According to PET-OMat-S (machine-learned potential), Cd substituting for Zn in Mg3PtPd2Zn3 (P-62m) (1 in 9) has a substitution energy of 0.15 eV.
At the HSE level, a (100)-oriented tetragonal Cd4HgTe5 surface (I-4m2, #119) (9.2 Å film) shows a mean nearest-neighbour (NN) spacing of 2.786 angstrom, a slab thickness d between the centres of the outermost atoms of 7.450 angstrom and a minimum distance between any two atoms of 2.775 angstrom.
According to GGA-PBEsol, In(Mg) in tetragonal Li2Mg2BiAs (P-4m2, #115) (1 in 8) has a calculated HOMO-LUMO energy gap ΔEHL of 0.000 eV.
At the GGA-PBEsol level, a neutral Cs vacancy in CsSnSb (C2/m) (36-atom cell, from the pure elements) shows a defect formation energy of 1.55 eV.